compound, case, functional, remark, Δφ_Bn on switching P from pointing toward the electrode to pointing away from it [eV]
"TiN/o-Hf0.5Zr0.5O2/TiN stack in short circuit ((001)-oriented Pca2_1 film, N-terminated (111) electrodes)", "8 cation planes thick, ordered alloy, rock-salt TiN strained to fit the film, abrupt single-domain model, polarization counted from cubic fluorite, with 1 O removed for each outermost cation at its top interface, at the top electrode", PBEsol on r2SCAN+rVV10 geometries, the same calculation in r2SCAN+rVV10 missed its lab check; an electrode reconstructed; includes any change in the interface's bonding, 1.53